At the r²SCAN+rVV10 level, MgBe$_{2}$Ta$_{2}$N$_{4}$ [R-3m] shows a density of 9.49 g cm⁻³, a decomposition energy ΔE$_{d}$ (compound minus competing phases) of 116 meV/atom and an atomisation energy per atom of 6.29 eV atom⁻¹.

According to DFT-r2SCAN, CsSbF$_{6}$ [R-3] has a density of 4.23 g cm⁻³, a decomposition energy ΔE$_{d}$ (compound minus competing phases) of -99 meV/atom and an atomisation energy per atom of 3.86 eV atom⁻¹.

According to DFT-r2SCAN, cubic K$_{2}$SnBr$_{6}$ has a density of 3.72 g cm⁻³, a decomposition energy ΔE$_{d}$ (compound minus competing phases) of 16 meV/atom and an atomisation energy per atom of 2.79 eV atom⁻¹. As measured, K2SnBr6 (phase not stated) has a density of 3.783 g/cm³.

At the rev-vdW-DF2 level, CuInCl$_{4}$ [I-4] shows a density of 3.41 g cm⁻³ and a decomposition energy ΔE$_{d}$ (compound minus competing phases) of 57 meV/atom.

According to DFT-r2SCAN, TiCu$_{4}$Au [F-43m] has a density of 10.57 g cm⁻³, an atomisation energy per atom of 4.10 eV atom⁻¹ and a DOS at E$_{F}$ of 0.776 per eV per atom.

According to DFT-r2SCAN, Ir$_{3}$Be$_{2}$Si [P-3m1] has a density of 15.01 g cm⁻³, a decomposition energy ΔE$_{d}$ (compound minus competing phases) of -26 meV/atom, an atomisation energy per atom of 6.36 eV atom⁻¹ and a DOS at E$_{F}$ of 0.14 per eV per atom.

At the DFT-PBEsol level, LiMg$_{3}$ [Fm-3m] shows a density of 1.56 g cm⁻³ and a DOS at E$_{F}$ of 0.32 per eV per atom.

According to DFT-r2SCAN, Rb$_{2}$ScInO$_{4}$ [Pmma] has a density of 5.43 g cm⁻³, a decomposition energy ΔE$_{d}$ (compound minus competing phases) of 20 meV/atom and an atomisation energy per atom of 4.73 eV atom⁻¹.

At the r²SCAN+rVV10 level, Li$_{3}$NbO$_{4}$ [Pmn2$_{1}$] shows a density of 3.36 g cm⁻³, a decomposition energy ΔE$_{d}$ (compound minus competing phases) of 38 meV/atom and an atomisation energy per atom of 5.50 eV atom⁻¹.

At the DFT-PBEsol level, CaZn [Cmcm] shows a density of 3.47 g cm⁻³ and a DOS at E$_{F}$ of 0.81 per eV per atom. In the lab, it shows a density of 3.23 g/cm³ (CrB type, X-ray density, X-ray diffraction).

At the r²SCAN+rVV10 level, Mg(ClO$_{2}$)$_{2}$ [C2/c] shows a density of 2.69 g cm⁻³, a decomposition energy ΔE$_{d}$ (compound minus competing phases) of 239 meV/atom and an atomisation energy per atom of 3.02 eV atom⁻¹.

According to DFT-r2SCAN, Ba$_{2}$NdAlO$_{5}$ [P2$_{1}$] has a density of 5.78 g cm⁻³ and a decomposition energy ΔE$_{d}$ (compound minus competing phases) of 14 meV/atom.